Calculated properties

DFT-r2SCAN gives tetragonal MgTiRh (P4/nmm) an average volume of magnesium atoms by Bader partitioning of 7.4 Å³, an average volume of titanium atoms by Bader partitioning of 11.7 Å³ and an average volume of rhodium atoms by Bader partitioning of 29.6 Å³.